Simulation summary

| compound | symmetry | method | remark | result |
|---|---|---|---|---|
| LuWF6 | Fm-3m | HSE06 | doubtful: the result may have an error that comes from the set-up or the analysis; without LO-TO splitting | ω$_{max}$(Γ) 529 cm⁻¹ |
| Hf$_3$RuGa$_2$ | P4/mmm | PBEsol+DMFT | - | largest local d moment surviving at long times in the paramagnet 0.147 μB; largest unscreened (instantaneous) d-shell local moment 1.514 μB; ratio of the quasiparticle effective mass to the band mass 1.064 |
| PdPt$_2$TeS$_4$Se | P1 | r2SCAN | doubtful: it includes the strain energy of another functional's geometry | ΔE$_f$ -0.4 eV atom⁻¹ |
| TiSi$_3$C$_4$ | Amm2 | GFN1-xTB (tight binding) | - | electron band mass 2.41 m₀ |
| Zn2CdSe3 | I212121 | PBEsol | - | ΔH$_{mix}$ relative to ZnSe (P6222) and CdSe (P6222) 12.63 meV per atom |
| Y5Co4Cu | P4/mmm | r2SCAN | - | D$_{calc}$ 6.258 g/cm^3; average distance from each atom to its closest neighbor 2.925 Å; unit-cell parameter a 3.406 Å; length of lattice vector c 17.01 Å; average distance from the Y site to its first coordination shell 3.038 Å |
| NbSi | P213 | PBEsol | - | electron-phonon resistivity at 300 K 45 micro-ohm cm |
| SrTiPd$_2$Al | I-4m2 | PBEsol | - | mean atomic volume 20 Å3/atom |